[PBEsol on HSE06 geometries] HfZrO4 [Pc], W on Hf's site next to a vacancy of O, polar orthorhombic phase, Hf and Zr in alternate (001) planes, charge +3, spin 1/2, on the O site with 2 Hf and 2 Zr at a mean 2.19 Å, about C1 symmetry, nucleus: O with 1 W at 1.96 Å, 1 Hf at 2.07 Å and 1 Zr at 2.23 Å, 1.96 Å from the atom with the most spin: isotropic ¹⁷O HFCC = 1.68 MHz, anisotropic ¹⁷O hyperfine coupling constant b (A∥ = a + 2b) = -4.74 MHz, ¹⁷O quadrupole coupling constant = -1.72 MHz, local spin population from Voronoi analysis = 0.039 electrons
[r2SCAN on HSE06 geometries] baddeleyite (zirconium oxide), iridium-for-zirconium substitution (IrZr), charge -2, spin 1/2, about C1 symmetry, nucleus: O with 1 Ir at 1.99 Å and 3 Zr at 2.12 to 2.28 Å, 1.99 Å from the atom with the most spin (remark: this charge is never the stable one; in a test radical the isotropic part was over 25% off the all-electron value): isotropic ¹⁷O HFCC = -10.6 MHz, anisotropic ¹⁷O hyperfine coupling constant b (A∥ = a + 2b) = -10.3 MHz
[PBEsol on HSE06 geometries] monoclinic hafnium dioxide, lutetium–lutetium complex (LuHf–LuHf), charge -1, spin 1/2, about C1 symmetry, nucleus: O with 1 Hf at 2.10 Å and 2 Lu at 2.23 to 2.30 Å, with the most spin (remark: this charge is never the stable one): isotropic ¹⁷O HFCC = -18.6 MHz, anisotropic ¹⁷O hyperfine coupling constant b (A∥ = a + 2b) = -75.8 MHz, ¹⁷O quadrupole coupling constant = -8.83 MHz, local spin population from Voronoi analysis = 0.519 electrons
[DD-PBE0 on HSE06 geometries] alpha-aluminium oxide [R-3c], nitrogen–silicon complex (NO–SiAl), charge -1, spin 1/2, about C1 symmetry, nucleus: O with 3 Al at 1.77 to 1.89 Å, 2.49 Å from the atom with the most spin (remark: this charge is never the stable one): isotropic ¹⁷O HFCC = -102 MHz, anisotropic ¹⁷O hyperfine coupling constant b (A∥ = a + 2b) = -12.8 MHz, ¹⁷O quadrupole coupling constant = 3.09 MHz, local spin population from Voronoi analysis = 0.099 electrons
[PBEsol on HSE06 geometries] MgO [Fm-3m], Li on Mg's site next to N on O's site, charge -1, spin 1/2, about C4v symmetry, nucleus: O with 6 Mg at 2.09 to 2.15 Å, 2.97 Å from the atom with the most spin, mean of 4 alike: isotropic ¹⁷O HFCC = -3.36 MHz, anisotropic ¹⁷O hyperfine coupling constant b (A∥ = a + 2b) = -3.91 MHz, ¹⁷O quadrupole coupling constant = -0.13 MHz, local spin population from Voronoi analysis = 0.022 electrons